First-principles data

Mg4Nb2O9 (space group P-3c1), (0001) surface by r²SCAN → E_surf 1.2 J/m2
YRu3B2 (space group P6/mmm), (21-31) surface by r²SCAN → E_surf 2.4 J/m2
BaZn3Al2 (space group P6/mmm), (11-21) surface by r2SCAN+rVV10 → E_surf 0.8 J/m2
NiAs-type BaO (space group #194), (101̄0) surface by r²SCAN → E_surf 0.7 J/m2
HfZr₄N (space group #15), (310) surface by r²SCAN → E_surf 2.0 J/m2
RbYO2 (space group R-3m), (10-11) surface by r²SCAN → E_surf 0.8 J/m2
Ba2PdCu (space group R3m), (0001) surface by r2SCAN+rVV10 → E_surf 0.3 J/m2
Sr₃Nb₂O₈ (space group #166), (112̄0) surface by r2SCAN+rVV10 → E_surf 0.9 J/m2